First-principles data

Ba2UN3 (Cmme, No. 67) / r2SCAN meta-GGA / absolute local spin moment on U including SOC 0.29 μ_B